Q: What does rev-vdW-DF2 give for BH/Rh(211)?
A: The d_min(B–Rh), adsorbate B to surface Rh is 2.03 Å, the d_min(H–Rh), adsorbate H to surface Rh is 1.86 Å and the B–H bond length in the adsorbate is 1.48 Å.